According to PBE, a neutral N self-interstitial (N_i) in gallium nitride (R-3m) (cell size N_atoms = 28) has a net spin moment of the cell of 0.971 μB and a largest spin moment on one atom of 0.324 μB.
According to PBE+D3(BJ), N substituting for O (site 2 of 2) in Mg2SiO4 (P-3m1) (3.12% N) has a net spin moment of the cell of 1 μB and a largest spin moment on one atom of 0.848 μB.
At the PBE level, N replacing O (N_O) (site 3 of 3) in ordered Hf0.4Zr0.6O2 (I4/mmm) (10% N-doped) (remark: doubtful: the moment doesn't fit the electron count, so bands are partly filled on this k-mesh) shows a net spin moment of the cell of 0.714 μB and a largest spin moment on one atom of 0.307 μB.
According to LDA, a neutral Mg vacancy (site 2 of 4) in Mg4SSe3 (R3m) (32-atom cell) has a net spin moment of the cell of 1.998 μB and a largest spin moment on one atom of 0.335 μB.
At the r2SCAN level, Sn replacing Sb (Sn_Sb) in layered perovskite cesium antimony bromide (substitution level 1/4) (remark: doubtful) shows a net spin moment of the cell of 0.996 μB and a largest spin moment on one atom of 0.198 μB.
At the PBE level, a neutral Al vacancy defect (Vac_Al) in manganese aluminate spinel (cell size N_atoms = 56) (remark: doubtful) shows a net spin moment of the cell of 0.001 μB and a largest spin moment on one atom of 3.752 μB.
At the PBE level, Si replacing I (Si_I) (site 4 of 4) in triclinic potassium iodate (25% Si-doped) shows a net spin moment of the cell of 0.959 μB and a largest spin moment on one atom of 0.145 μB.
According to PBE, Cl replacing O (Cl_O) (next to 1 Al and 3 Ga) in ordered AlIn0.5Ga0.5O3 (P-3m1) (16.7% Cl-doped) (remark: doubtful: the moment doesn't fit the electron count, so bands are partly filled on this k-mesh) has a net spin moment of the cell of 0.518 μB and a largest spin moment on one atom of 0.379 μB.
At the PBE level, As replacing Se (As_Se) in ordered SnS1.5Se0.5 (Ima2) (substitution level 1/4) (remark: doubtful) shows a net spin moment of the cell of 0.333 μB and a largest spin moment on one atom of 0.069 μB.
According to WC, O replacing N (O_N) (site 4 of 4) in gallium aluminum nitride Ga5AlN6 (R3) (16.7% O-doped) (remark: doubtful) has a net spin moment of the cell of 0.167 μB and a largest spin moment on one atom of 0.013 μB.
According to PBE, a neutral In vacancy defect (Vac_In) in scandium copper indium oxide ScCu2InO4 (P-3m1) (cell size N_atoms = 32) has a net spin moment of the cell of 3 μB and a largest spin moment on one atom of 0.228 μB.
At the WC level, P replacing Ge (P_Ge) (next to 4 Ge) in ordered Ge0.75Si0.25 (P63mc) (substitution level 1/24) (remark: doubtful) shows a net spin moment of the cell of 0.001 μB and a largest spin moment on one atom of 0.000 μB.